compound	case	theory	remark	energy of substitution [eV]
BiInS3	Ge substituting for In in a sheet, 1 in 7	LDA	doubtful: it includes the strain energy of another functional's geometry	1.3